[r2SCAN meta-GGA] ScHf5N5 [C2/m], dilute Ta solute: dissolution energy of tantalum = 0.42 eV, Ta solution enthalpy at saturation = 0.42 eV, relaxation volume of the Ta solute = -3.1 Å³
[r2SCAN meta-GGA] Co1 Ni1 Si4 [P4/mmm], dilute Ta impurity: dissolution energy of tantalum = 0.57 eV, Ta solution enthalpy at saturation = 1.74 eV, relaxation volume of the Ta solute = 9.4 Å³
[r2SCAN meta-GGA] Ti2SiC MAX phase, dilute Ta impurity: dissolution energy of tantalum = -1.16 eV, Ta solution enthalpy at saturation = 0.13 eV, relaxation volume of the Ta solute = 1.5 Å³
[r2SCAN meta-GGA] trigonal V6C5, dilute Ta impurity: dissolution energy of tantalum = -1.05 eV, Ta solution enthalpy at saturation = 0.27 eV, relaxation volume of the Ta solute = 4.3 Å³